Compound, Symmetry, System, expt., Theory, Remark, Result
orthorhombic FOSc, "Fddd, orthorhombic", "Sc-site Mg, 1 of 8 replaced", -, r2SCAN, -, a-axis length 6.955 Å; cell length b 7.921 Å; lattice parameter c 10.04 Å; average nearest-neighbor distance at the 6-coordinate dopant site 2.079 Å; ΔV/V (per-atom volumes) -0.637 %
tetragonal As4GeSnZn2, "I-4, tetragonal", -, -, PBEsol+U, -, computed energy of the lowest unoccupied state relative to the highest occupied state 0.133 eV
monoclinic AsCs2P2, "C2/m, monoclinic", -, -, PBEsol+D3(BJ), -, computed energy band gap 0.51 eV
MgTi4S8, R-3m, "N substituting for S (3-fold site), 1 in 32", -, r2SCAN, -, density of states within about 0.4 eV of the Fermi energy 0.429 states/eV per atom
orthorhombic As4GaIn5Sb2, "Pmm2, orthorhombic", "neutral In vacancy (site 1 of 5), periodic cell with 24 atoms", -, optPBE-vdW, doubtful, net μ_spin per cell 0.457 μ_B; highest spin magnetic moment among all atomic sites 0.037 μ_B
tetragonal NiRh5(110) surface, "P4/mmm, tetragonal", slab thickness = 7.5 Å, -, HSE06, -, computed energy band gap 0.00 eV
NaSrRhF6, P312, "La substituting for Sr, 16.7% La", -, r2SCAN, -, net μ_spin per cell 1 μ_B; highest spin magnetic moment among all atomic sites 0.131 μ_B
SSeSnZn, -, "Se-site Br in a sheet, Br doping level: 25%", -, r²SCAN+rVV10, doubtful, ionization potential 5.18 eV
CaRhSn2, -, "(001) surface slab, ≈15 Å thick, Sn → Pb substitution at the outermost Sn sites", -, rVV10, -, density of states within about 0.2 eV of the Fermi energy 0.511 states/eV per atom
trigonal CHfNZr, "P3m1, trigonal", "Hf-site Ta (next to 6 C), 1 of 8 replaced", -, HSE06, -, density of states within about 0.4 eV of the Fermi energy 0.218 states/eV per atom
Sc4Te3SeCl4, Fmm2, -, -, SG4, doubtful: it includes the strain energy of another functional's geometry, formation energy per atom -1.62 eV atom⁻¹
tetragonal CFeLa2Zn, "P4/mmm, tetragonal", "Zn-site Ni, 1 of 6 replaced", -, HISS, "doubtful: the cells may be in different spin or electronic states, so their differences needn't come from the stated change", density of states within about 0.4 eV of the Fermi energy 0.510 states/eV per atom
rhombohedral O6SbSr2Tl, "R-3, rhombohedral", "Tl-site Pb, 1 of 4 replaced", -, PBEsol+D3(BJ), doubtful: it includes the strain energy of another functional's geometry, substitution energy -0.36 eV
Ca2Cu3AlGe4, P-4m2, -, -, r2SCAN, -, density of states within about 0.4 eV of the Fermi energy 0.254 states/eV per atom
tetragonal AlAs5In4(100) surface, "I-4, tetragonal", slab thickness = 14.2 Å, -, HSE06, -, computed energy band gap 1.42 eV
Zr5Pt3, P63/mcm, "Hf substituting for Zr (8-fold site), 1 in 20", -, r2SCAN, -, a-axis length 8.267 Å; lattice parameter c 5.373 Å; average nearest-neighbor distance at the 8-coordinate dopant site 2.812 Å; ΔV/V (per-atom volumes) -0.127 %
A15 Nb3Sn, -, -, "band gap = 0 eV (A15, a metal, no gap)", PBEsol, -, computed energy band gap 0.00 eV
monoclinic Cs2GeSeTe(010) surface, "P2_1/m, monoclinic", slab thickness = 8.8 Å, -, PBEsol, -, ionization potential 3.18 eV
tetragonal Cl5Rb2STa, "I4mm, tetragonal", "neutral Ta vacancy, periodic cell with 36 atoms", -, PBEsol, -, computed energy of the lowest unoccupied state relative to the highest occupied state 0.660 eV
cubic IrPt7, "Fm-3m, cubic", "neutral Pt vacancy (next to 2 Ir and 10 Pt), periodic cell with 32 atoms", -, PBEsol, -, density of states within about 0.4 eV of the Fermi energy 1.426 states/eV per atom
monoclinic Be2MgS3(010) surface, "Cc, monoclinic", slab thickness = 10.9 Å, -, r2SCAN, -, ionization potential 6.36 eV
tetragonal GaNb(001) surface, "I4_1/amd, tetragonal", slab thickness = 9.8 Å, -, HSE06, doubtful: it includes the strain energy of another functional's geometry, E_surf 2.11 J/m2
cubic AlFe, "Pm-3m, cubic", "Fe-site Au, 1 of 16 replaced", -, PBEsol+DMFT, -, largest local d moment surviving at long times in the paramagnet 0.673 μ_B; instantaneous d-shell moment (maximum over sites) 1.767 μ_B
2H-CuO2Sc, "P6_3/mmc, hexagonal", "Sc-site W, W doping level: 12.5%", undoped CuO2Sc (phase not stated): optical gap = 3.3 eV, DD-PBE0, -, computed largest E_g near the Fermi energy 1.922 eV; computed energy of the lowest unoccupied state relative to the highest occupied state 1.922 eV; net μ_spin per cell 3 μ_B; highest spin magnetic moment among all atomic sites 2.200 μ_B
tetragonal Ag5Mg4Zr(110) surface, "P4/mmm, tetragonal", slab thickness = 9.0 Å, -, mBEEF, doubtful, density of states within about 0.2 eV of the Fermi energy 0.582 states/eV per atom
trigonal AlMg3Pt2Y3, "P31m, trigonal", "neutral Mg-on-Al antisite defect, 54-atom cell, μ_i = μ_i(pure element)", -, PBEsol, -, ΔE_f 0.76 eV
BaSnO2, Pmmn, -, -, LDA, doubtful, effective mass of electrons 1.01 m₀
VMnGaC, P-3m1, "neutral N interstitial, 32-atom cell", -, WC, -, density of states within about 0.4 eV of the Fermi energy 0.559 states/eV per atom; spin polarization near E_F -17.54 %; highest spin magnetic moment among all atomic sites 2.234 μ_B
monoclinic Al6As5Ga2Sb3, "Cm, monoclinic", "neutral Sb-on-As antisite defect (site 3 of 5), periodic cell with 48 atoms", -, r2SCAN, -, mean outward NN displacement Δr around the defect 0.146 Å; maximum host-atom displacement 0.179 Å
Ta2MoN3, P-6m2, "(11-20) surface, 5.8 Å film", -, r²SCAN+rVV10, -, vacuum work function 4.54 eV
Ca2Pd3AgAs4, P-4m2, "neutral As-on-Ca antisite, 40-atom cell, from the pure elements", -, PET-OMat-S (machine-learned potential), -, ΔE_f 3.67 eV
Zn4SnPbGe2As8, C2, -, -, PBEsol+D3, -, formation energy per atom -0.05 eV atom⁻¹